We ran PET-OMAD-S (machine-learned potential) on Sn4S6TeSe (space group Pm) (remark: doubtful: it includes the strain energy of another functional's geometry) and found that its energy relative to the composition-weighted average of Sn2S3Se and Sn2S3Te in their Pmc21 forms is 0.277 meV/atom.